Calculated properties

CoFeNi4 in Pmmm, no. 47 by DFT-PBEsol → magnetic moment 1.10 μB/atom
CrKO6Te in P312, no. 149, P = 5 GPa by hybrid DFT (HSE06) → magnetic moment 0.11 μB/atom
MnSe in Cmcm by DFT-PBEsol (remark: not the ground state; doubtful: it relaxed to a cell whose proportions differ from the given one's by over 8%) → magnetic moment 1.97 μB/atom
cobalt monoboride in P-6m2, no. 187, fixed RuB cell by hybrid DFT (HSE06) → magnetic moment 0.72 μB/atom
N4V3Zr in Cmmm, no. 65 by revTPSS (remark: doubtful) → magnetic moment 0.18 μB/atom
CoCrRhSe4 in Cm, no. 8, all spins aligned parallel by MS-B86bl → magnetic moment 0.33 μB/atom
Cr2MnSe6Si in R3, no. 146 by TM → magnetic moment 1.10 μB/atom
Cr2LuO8Y in I-4m2, no. 119, opposite spins on successive (001) layers by WC → magnetic moment 0.00 μB/atom
Co3O3S2Sr2 in Pbam, no. 55 by DFT-PBEsol (remark: not the ground state) → magnetic moment 0.59 μB/atom
AgCo8NiPt2 in P2/m, no. 10, under uniaxial strain of -2% in the [010] direction by HISS → magnetic moment 1.47 μB/atom
Se3TeV2 in R3m, no. 160 by optB88-vdW → magnetic moment 0.30 μB/atom
manganese tetraboride in Immm, no. 71 by N12 → magnetic moment 0.10 μB/atom
Br3INp4O4 in I4mm, no. 107 by MVS → magnetic moment 1.33 μB/atom
RbRh3O6 in C2/m, on the lattice of RbCo3O6 by DFT (r2SCAN) → magnetic moment 0.20 μB/atom
LaMnAl6 in P4/mmm, spins alternating (100) planes by r2SCAN+rVV10 → magnetic moment 0.00 μB/atom
FeRuSe6Sr2 in C2/m, no. 12 by OFR2 (remark: not the ground state) → magnetic moment 0.38 μB/atom
AgIrNiRh in Cmm2, no. 35 by BLYP → magnetic moment 0.29 μB/atom
Gd2MoO6 in I-42m, at 16 GPa by DFT-PBEsol → magnetic moment 1.56 μB/atom
CrFe2Ni5 in I4/mmm, no. 139, -3% biaxial (001) strain at constant perpendicular cell length by SCAN+rVV10 → magnetic moment 1.26 μB/atom
Al6CoCu3Ni2 in Pm, no. 6, (001) plane strained biaxially by +1.5% by DFT-PBEsol → magnetic moment 0.01 μB/atom
Co3Ge2S2 in R-3m, +2.25% shear strain between [0001] and [1-100] by DFT-PBEsol → magnetic moment 0.06 μB/atom
As10Fe4O22Pb in P-1, no. 2, (001) plane strained biaxially by +0.5% by r2SCAN+rVV10 (remark: not the ground state) → magnetic moment 0.54 μB/atom
CoNi4Si3Y2 in P-4m2, no. 115, under uniaxial strain of +1% in the [100] direction by DFT-PBEsol → magnetic moment 0.21 μB/atom
Cr3GaHfSe8 in R3m, no. 160, moments aligned ↑↑↓ by hybrid DFT (HSE06) → magnetic moment 0.23 μB/atom